{"formula": "NaCu2VS4", "sg": "P-42m", "xc": "DFT-LDA", "hole conductivity effective mass (directional harmonic mean) [m₀]": 0.794}
{"formula": "rhombohedral Al2 La1 O6 Y1", "sg": "R32, no. 155", "xc": "SCAN", "remark": "doubtful", "hole conductivity effective mass (directional harmonic mean) [m₀]": 1.037}
{"formula": "rhombohedral As2 Te1 Zn1", "sg": "R3m, no. 160", "case": "+1% biaxial strain in (0001), no Poisson relaxation", "xc": "r²SCAN+D3(BJ)", "hole conductivity effective mass (directional harmonic mean) [m₀]": 0.275, "energy difference ΔE with respect to the unstrained lattice [meV atom⁻¹]": 1.880, "average in-plane stress (tensile positive) [GPa]": 1.289}
{"formula": "cubic double perovskite barium yttrium niobate", "case": "+1% strain along [111], no Poisson relaxation", "xc": "GLLB-SC", "remark": "doubtful", "hole conductivity effective mass (directional harmonic mean) [m₀]": 1.660}
{"formula": "AlBr2I", "sg": "C2/m", "xc": "vdW-DF", "remark": "doubtful", "hole conductivity effective mass (directional harmonic mean) [m₀]": 2.266}
{"formula": "monoclinic C5H5ClIP", "sg": "P21/m, no. 11", "xc": "DFT-LDA", "remark": "doubtful", "hole conductivity effective mass (directional harmonic mean) [m₀]": 2.399}
{"formula": "orthorhombic ordered SrSe0.25Te0.75", "sg": "Cmmm, no. 65", "case": "uniaxial strain ∥ [100]: -1.2%", "xc": "MVS", "hole conductivity effective mass (directional harmonic mean) [m₀]": 0.438}
{"formula": "monoclinic YTaO4 (yttrium orthotantalate)", "sg": "P21, no. 4", "xc": "r2SCAN meta-GGA", "hole conductivity effective mass (directional harmonic mean) [m₀]": 1.897}